First-principles data

* ScInNb2O8 (#3), 1:1 superlattice: DFT (PBEsol) electron band mass 1.02 m_0
* CdCoNiIn (F-43m): OFR2 (remark: not the ground state) E_f 0.1 eV per atom
* TaNbWAl (#99), 1:1 superlattice: DFT (PBEsol) D(E) averaged from about 0.4 eV below to about 0.4 eV above E_F 0.644 states/eV per atom
* LN-type ZnSnO3: r2SCAN meta-GGA E_f -1.8 eV per atom